Simulation summary

Crystal & Case & Functional & Remark & ⁶⁷Zn quadrupolar coupling constant C_Q [MHz] & Asymmetry parameter of the nuclear quadrupole interaction \\
\hline
a-InGaZnO4 cooled at a rate of 270 × 10¹² K/s & Zn atom (bonded to 4 O; 3.06 Å from the defect) at interstitial H (charge -1; as H on metal; nearest metals In at 1.8 Å, In at 2.8 Å, Zn at 3.1 Å, Ga at 3.1 Å and Zn at 3.3 Å) & r2SCAN meta-GGA & such values missed their lab check; a learned potential made the glass; usually not the lowest form at this charge & 40.8 & 0.40 \\